Calculated properties

Compound; Space group; Case; Method; Remark; Result
amorphous InGaZnO4 surface with OH at an areal density of 6.9 nm⁻²; -; "surface In atom (bonded to 5 O, and to Cl of the adsorbate; 1.2 Å below the adsorbate-free surface's top heavy atom) beside reacted TaCl5 (split into Cl4Ta (on In and O) and Cl (on Ga)), coverage 0.86 per nm²"; r2SCAN ΔSCF on r2SCAN+rVV10 geometries; "its lab check passed, but had no case like this; one small patch, and a learned potential made the glass; the surface is metastable, as it has a lower form; its calibration, in a metal, may not carry over; other products may be lower"; In 3d5/2 XPS binding energy referred to the vacuum level of the surface before adsorption and calibrated to a single measured peak 449.55 eV
alpha-quartz SiO2; P3221; interstitial Fe, charge +1, spin 3/2, about C2 symmetry, nucleus: Si with 4 O at 1.60 to 1.65 Å, 2.94 Å from the atom with the most spin, mean of 2 alike; HSE06; the isotropic part lacks core polarization; "eigenvalue of A(²⁹Si) closest to zero 0.03 MHz; ²⁹Si A-tensor principal component of second-largest magnitude 0.17 MHz; silicon-29 hyperfine interaction along the principal axis of strongest coupling -1.62 MHz"